Simulation summary

Q: What does RPBE give for host-atom diffusion in bulk Mo (remark: the same calculation in r2SCAN missed its lab check)?
A: The diffusion activation energy Q, including any defect formation is 3.96 eV.

Task: estimate the LAK on r2SCAN geometries result for an O atom (bonded to 1 In, 1 Ga and 1 Zn; 2.70 Å from the defect) at an O vacancy holding two H (charge +2; as one H on metal and a hydroxyl; the missing O was bonded to 1 Ga and 3 Zn; nearest metals Ga at 1.7 Å, Zn at 2.1 Å, Zn at 2.2 Å, Zn at 2.7 Å and Ga at 3.0 Å) in amorphous multicomponent oxide with In, Ga and Zn cations in a mole ratio of 1:3:2 (remark: such values missed their lab check; a learned potential made the glass; includes a lasting rearrangement of the glass).
Answer: C_Q(¹⁷O) 3.93 MHz

Task: estimate the ωB97X-D3(BJ) result for gaseous Ga(OMe)3 (name: trimethoxogallium).
Answer: charge on the Ga atom from Hirshfeld population analysis (HPA) 0.69 e and Hirshfeld charge per OMe ligand -0.23 e

Q: What does CCSD(T)//ωB97X-D3(BJ) give for dissociative electron attachment to gas-phase CClBr2I yielding Br⁻ and CClBrI (remark: not checked against measurements)?
A: The thermochemical onset at 0 K is -1.04 eV.